Co2ZnAl [P4/mmm] was studied in r²SCAN, where its net moment equals 0.00 μB/atom.

tetragonal Cs2KSnBr6 [No. 87] was studied in r2SCAN+rVV10, where its net moment equals 0.00 μB/atom.

Within r²SCAN, tetragonal Ni4Pt4Ga [No. 139] is found to have a net moment of 0.41 μB/atom.

orthorhombic ZrCrB2 [No. 38] was studied in r²SCAN, where its net moment equals 0.00 μB/atom.

Within r²SCAN, tetragonal NbNi9Ga2 [No. 123] is found to have a net moment of 0.07 μB/atom.

Y10Mg3Ru [P63/mmc] was studied in r²SCAN, where its net moment equals 0.00 μB/atom.

Within r2SCAN+rVV10, monoclinic Cs3Tl3CuBr8 [No. 12] is found to have a net moment of 0.00 μB/atom.

tetragonal FrK2PdF5 [No. 127] was studied in r²SCAN, where its net moment equals 0.00 μB/atom.

trigonal Cr3GaCN [No. 164] was studied in r²SCAN, where its net moment equals 0.00 μB/atom.

Within r²SCAN, cubic W6Fe6C [No. 227] is found to have a net moment of 1.08 μB/atom.

rhombohedral Ti4C3Bi [No. 166] was studied in r²SCAN, where its net moment equals 0.00 μB/atom.

Within r²SCAN, tetragonal YMn2Ga4 [No. 139] is found to have a net moment of 0.00 μB/atom.